Simulation summary

Compound & Space group & Case & Theory & Result \\
\hline
Fe$_{4}$SiP$_{3}$ & Pm & without spin polarization & r2SCAN & shear modulus 155 GPa; Young's modulus 378 GPa \\
Sr$_{2}$Ir$_{3}$Zn & P6$_{3}$/mmc & - & r2SCAN & volume 19.3 Å³/atom \\